Computed values

At the r2SCAN+U level, BaFe2Nb4O14 (P-1, #2) shows a shortest Nb–O bond length of 1.81 Å, a shortest Fe–O bond length of 1.97 Å and a shortest Ba–O bond length of 2.70 Å. According to r2SCAN+rVV10, Sr3SnN (Pm-3m) has a shortest Sr–N bond length of 2.61 Å and a shortest Sr–Sn bond length of 3.69 Å. According to r2SCAN, MgAu5 (P-62m, #189) has a nearest-neighbour spacing d(Au–Au) of 2.87 Å and a shortest Mg–Au bond length of 2.90 Å. At the r2SCAN level, Ni5Rh2Cu (I4/mmm, #139) shows a shortest Ni–Cu bond length of 2.47 Å, a nearest-neighbour spacing d(Ni–Ni) of 2.47 Å and a shortest Ni–Rh bond length of 2.56 Å. According to r2SCAN, PdAu2In6 (Immm, #71) has a shortest Pd–In bond length of 2.76 Å and a shortest Au–In bond length of 2.83 Å. At the r2SCAN level, Ca2MgIr3Si4 (P-4m2, #115) shows a shortest Ir–Si bond length of 2.39 Å, a shortest Mg–Si bond length of 2.54 Å and a shortest Ca–Si bond length of 3.13 Å. At the r2SCAN+rVV10 level, zirconium disulfide (I4/m, #87) shows a shortest Zr–S bond length of 2.53 Å. According to r2SCAN, quaternary Heusler TaFeCoAl has a shortest Fe–Al bond length of 2.57 Å, a shortest Ta–Co bond length of 2.57 Å and a shortest Ta–Fe bond length of 2.57 Å. According to r2SCAN+rVV10, BaCd2AsP (P3m1, #156) has a shortest Cd–P bond length of 2.69 Å, a shortest Cd–As bond length of 2.71 Å and a shortest Ba–P bond length of 3.26 Å. According to r2SCAN, Pt5AuZn6 (Cmmm, #65) has a shortest Pt–Zn bond length of 2.65 Å and a shortest Au–Zn bond length of 2.72 Å. At the r2SCAN level, Rh2Sb (Pnma, #62) shows a shortest Rh–Sb bond length of 2.58 Å. According to r2SCAN, ZrIn2Sb (P4mm, #99) has a shortest In–Sb bond length of 3.00 Å, a shortest Zr–Sb bond length of 3.05 Å and a shortest Zr–In bond length of 3.11 Å. At the r2SCAN level, HfTiNb14 (Cmmm) shows a nearest-neighbour spacing d(Nb–Nb) of 2.76 Å, a shortest Hf–Nb bond length of 2.89 Å and a shortest Ti–Nb bond length of 2.89 Å. According to r2SCAN+rVV10, C7H4S3 (C2/c, #15) has a shortest C–H bond length of 1.08 Å, a nearest-neighbour spacing d(C–C) of 1.38 Å and a shortest C–S bond length of 1.66 Å. According to r2SCAN, Y2Ni2Au (Cmmm, #65) has a nearest-neighbour spacing d(Ni–Ni) of 2.35 Å, a shortest Ni–Au bond length of 2.71 Å and a shortest Y–Ni bond length of 2.81 Å. At the r2SCAN level, americium (Fm-3m, #225) shows a nearest-neighbour spacing d(Am–Am) of 3.63 Å. At the r2SCAN+rVV10 level, Cs3Sn2I4Br3 (Imm2, #44) shows a shortest Sn–Br bond length of 2.89 Å, a shortest Sn–I bond length of 3.06 Å, a shortest Cs–I bond length of 3.79 Å and a shortest Cs–Br bond length of 3.93 Å. At the r2SCAN+rVV10 level, C20H20Cl4I2N4 (P-1, #2) shows a shortest C–H bond length of 1.08 Å, a shortest C–N bond length of 1.34 Å, a nearest-neighbour spacing d(C–C) of 1.38 Å, a shortest C–Cl bond length of 1.73 Å and a shortest C–I bond length of 2.15 Å. According to r2SCAN+U+rVV10, TlMgVBr6 (C2, #5) has a shortest V–Br bond length of 2.53 Å, a shortest Mg–Br bond length of 2.65 Å and a shortest Tl–Br bond length of 3.23 Å. At the r2SCAN level, Zr2V3Ni (P6_3/mmc, #194) shows a nearest-neighbour spacing d(V–V) of 2.49 Å, a shortest V–Ni bond length of 2.61 Å and a shortest Zr–Ni bond length of 2.97 Å. According to r2SCAN+rVV10, MnC6H2O4N2·2H2O (P-1, #2) has a shortest O–H bond length of 0.98 Å, a shortest C–H bond length of 1.08 Å, a shortest C–O bond length of 1.24 Å, a shortest C–N bond length of 1.33 Å and a shortest Mn–O bond length of 2.15 Å. According to r2SCAN, Ni8BAs2 (C2/m) has a shortest Ni–B bond length of 2.00 Å and a shortest Ni–As bond length of 2.27 Å. According to r2SCAN+rVV10, LaPd4Bi4 (I4/m) has a shortest Pd–Bi bond length of 2.72 Å and a shortest La–Pd bond length of 3.09 Å. At the r2SCAN level, Y3Cu (Immm, #71) shows a shortest Y–Cu bond length of 2.89 Å. At the r2SCAN level, Ca2LaTaO6 (C2/m, #12) shows a shortest Ta–O bond length of 1.99 Å, a shortest Ca–O bond length of 2.34 Å and a shortest La–O bond length of 2.36 Å. At the r2SCAN level, SrCuN (C2/c, #15) shows a shortest Cu–N bond length of 1.83 Å and a shortest Sr–N bond length of 2.63 Å. At the r2SCAN level, Fr4Pa3O10 (I4/mmm, #139) shows a shortest Pa–O bond length of 1.99 Å and a shortest Fr–O bond length of 3.16 Å. According to r2SCAN, CeIr2B2C (I4/mmm, #139) has a shortest B–C bond length of 1.52 Å, a shortest Ir–B bond length of 2.20 Å and a shortest Ce–C bond length of 2.72 Å. According to r2SCAN, Ba8RhCuAu2 (P2/m, #10) has a shortest Ba–Rh bond length of 3.08 Å, a shortest Ba–Au bond length of 3.25 Å and a shortest Ba–Cu bond length of 3.25 Å. At the r2SCAN level, CuAu3Zn6 (P2_1/m, #11) shows a shortest Cu–Zn bond length of 2.57 Å, a nearest-neighbour spacing d(Zn–Zn) of 2.59 Å and a shortest Au–Zn bond length of 2.65 Å. At the r2SCAN level, Sc3BSb (Pm-3m, #221) shows a shortest Sc–B bond length of 2.31 Å and a shortest Sc–Sb bond length of 3.27 Å. According to r2SCAN, La2Pt3AuSn4 (P-4m2, #115) has a shortest Pt–Sn bond length of 2.61 Å, a shortest Au–Sn bond length of 2.72 Å and a shortest La–Pt bond length of 3.49 Å.